Calculated properties

Compound & Symmetry & System & Theory & Result \\
\hline
Ag1 Hg2 In1 S2 Se2 & Cm, no. 8 & - & LDA & highest phonon frequency at q = 0 for the cell used in the calculation 289.4 1/cm \\
NiCN2 & R-3m & -4.5% biaxial strain in the (0001) plane & r2SCAN & highest phonon frequency at q = 0 for the cell used in the calculation 2160 1/cm; maximum site-projected spin moment 1.471 μ_B; energy relative to the unstrained structure 27.60 meV per atom; mean in-plane stress (negative in compression) -10.69 GPa \\
MgAl2Se3S & Cm & - & r2SCAN & highest phonon frequency at q = 0 for the cell used in the calculation 442.6 1/cm; formation energy referenced to the P$\bar{4}$2m phases of MgAl$_{2}$Se$_{4}$ and MgAl$_{2}$S$_{4}$ 4.304 meV per atom \\
Si2SO3 & C2 & - & r2SCAN & highest phonon frequency at q = 0 for the cell used in the calculation 1079 1/cm; formation energy referenced to the I$\bar{4}$2d phases of SiS$_{2}$ and SiO$_{2}$ 60.70 meV per atom \\